7 N atoms per nm² between two hcp Ru(0001) crystals, sequence from the lowest layer up, close-packed atomic rows parallel to each other by r2SCAN (remark: an idealized interface) => Bader charge per area on the N (positive = electron loss) -7.8 e/nm²
face-centred cubic Cu(111) / N / face-centred cubic Cu(111) stack with N at 7.5 × 10¹⁴ cm⁻², stack order from bottom to top, close-packed directions parallel, twin-related electrodes by r2SCAN (remark: an idealized interface; a lower structure may exist) => Bader charge per area on the N (positive = electron loss) -9.6 e/nm²